Crystal	Symmetry	System	Functional	Remark	Result
Ir1 La1 N1 Si1	P4/nmm, tetragonal	P(N) center, substituted fraction x = 1/8	LDA	-	density of states within about 0.4 eV of the Fermi level 0.307 states/eV per atom
PtNi3Al4 intermetallic	I4/mmm, tetragonal	In(Al) center, substituted fraction x = 1/16	PBEsol	-	density of states within about 0.4 eV of the Fermi level 0.441 states/eV per atom
La3Ga3Al intermetallic	P-1, triclinic	-	r2SCAN+SOC	-	density of states within about 0.4 eV of the Fermi level 0.640 states/eV per atom
TaMo3 intermetallic	P4/mmm, tetragonal	neutral V(Mo) center (site 4 of 4), supercell of 32 atoms	HSE06	-	density of states within about 0.4 eV of the Fermi level 0.497 states/eV per atom
Pd8AuIn2	C2/m	-	r2SCAN+SOC	-	density of states within about 0.4 eV of the Fermi level 0.569 states/eV per atom
barium platinum germanide (BaPtGe3)	I4mm, tetragonal	Pd(Pt) center, substituted fraction x = 1/5	r2SCAN+rVV10	-	density of states within about 0.4 eV of the Fermi level 0.323 states/eV per atom
SrPtGe	P213	-	MS1	-	density of states within about 0.4 eV of the Fermi level 0.262 states/eV per atom
vanadium manganese germanide (V5Mn6Ge)	Cmmm, orthorhombic	-	PBEsol	-	density of states within about 0.4 eV of the Fermi level 0.632 states/eV per atom; spin polarisation near the Fermi level -14.21 %; shear modulus (Hill average) 122.9 GPa; Young's modulus (Hill average) 317.4 GPa; largest spin moment on one atom 0.273 μB; Poisson's ratio (Hill average) 0.292
A15 Ta3Au	Pm-3n, cubic	Zr(Ta) center, substituted fraction x = 1/24	PBEsol	doubtful: the average over energy may be far from the value at the Fermi level itself, and can even change the other way	density of states within about 0.4 eV of the Fermi level 1.089 states/eV per atom
titanium molybdenum selenide (TiMo3Se8)	P-6m2, hexagonal	-	r²SCAN	-	density of states within about 0.4 eV of the Fermi level 0.149 states/eV per atom
tetragonal VIr	-	Pt(Ir) center, substituted fraction x = 1/16	HLE17	-	density of states within about 0.4 eV of the Fermi level 1.136 states/eV per atom
ScAg3Zn8 intermetallic	P3m1, trigonal	-	r2SCAN+SOC	-	density of states within about 0.4 eV of the Fermi level 0.336 states/eV per atom
palladium gold telluride (Pd2AuTe6)	P-31m, trigonal	neutral V(Te) center, supercell of 27 atoms	HSE12s	doubtful: the cells may differ in a second way, such as a distortion that only some of them made, so their differences needn't come from the stated change	density of states within about 0.4 eV of the Fermi level 0.344 states/eV per atom
Al4 As3 P1	Pm-3m, cubic	-	rSCAN	doubtful	density of states within about 0.4 eV of the Fermi level 0.346 states/eV per atom
Ta3VMn2Os2 intermetallic	I4mm, tetragonal	-	MS-PBEl	-	density of states within about 0.4 eV of the Fermi level 0.746 states/eV per atom
zirconium palladium nickel germanide (Zr2PdNiGe4)	Pm, monoclinic	Sb(Ge) center (next to 3 Ge, 2 Ni, 2 Pd and 2 Zr), substituted fraction x = 1/16	HSEsol	-	density of states within about 0.4 eV of the Fermi level 0.300 states/eV per atom
CaMg2Au2 intermetallic	P4/mmm, tetragonal	neutral Ca(Au) center, supercell of 30 atoms	HSE06	-	density of states within about 0.4 eV of the Fermi level 0.410 states/eV per atom
SrMg6Zn4 intermetallic	P-6m2, hexagonal	neutral V(Zn) center (9-fold site), supercell of 33 atoms	HSE06	-	density of states within about 0.4 eV of the Fermi level 0.337 states/eV per atom
hafnium titanium vanadium nitride (Hf2Ti2VN5)	R-3m, rhombohedral	-	rVV10	-	density of states within about 0.4 eV of the Fermi level 0.509 states/eV per atom
Sc2SbTe	P4/mmm	P substituting for Te, 1 in 8	HSE06	-	density of states within about 0.4 eV of the Fermi level 0.339 states/eV per atom
Mo2Ru3Co3	Amm2	-	PBEsol	-	density of states within about 0.4 eV of the Fermi level 0.909 states/eV per atom
Ti5In11 intermetallic	P4mm, tetragonal	Sn(In) center (site 1 of 7), substituted fraction x = 1/22	LDA	-	density of states within about 0.4 eV of the Fermi level 0.622 states/eV per atom
Hf3 P1 Te3	P2_1/m, monoclinic	I(Te) center (4-fold site), substituted fraction x = 1/12	HSE06	-	density of states within about 0.4 eV of the Fermi level 0.274 states/eV per atom
calcium platinum germanide (Ca2Pt2Ge)	Fdd2, orthorhombic	neutral V(Ge) center, supercell of 30 atoms	r²SCAN	-	density of states within about 0.4 eV of the Fermi level 0.352 states/eV per atom